1. TiSi in Pnma, C migration by the interstitial mechanism, at the highest saddle for diffusion along [010], C next to 2 Ti and 2 Si: r²SCAN shortest C-Ti distance 1.92 Å, shortest C-Si distance 1.95 Å, distance of C from the nearest ideal Ti site 1.59 Å, length of C's hop 2.73 Å
2. dititanium nitride in P4_2/mnm, V_N–C complex, nearest neighbors of C: 6 Ti: r²SCAN shortest C-Ti distance 2.09 Å, distance of C from the nearest ideal N site (a vacated one) 0.00 Å